compound  system  theory  remark  log10 of the forward rate per site in s⁻¹ at 250 °C, ignoring the reverse reaction
clean Co(0001)  reaction HfCl4 → HfCl3* + Cl* at a full inhibitor layer of trimethoxy(propyl)silane (bound by Si(nPr)(OMe)3 → SiC6H15O3* + ½ H2; 1.4 per nm²), at a gas pressure of 10 Pa, in a 1.47 nm² simulation cell  transition-state theory on rev-vdW-DF2//r2SCAN+rVV10  not checked against measurements; a higher saddle may lie on the way; no saddle was found; the products lie above the transition state; with estimated vibrations  4.1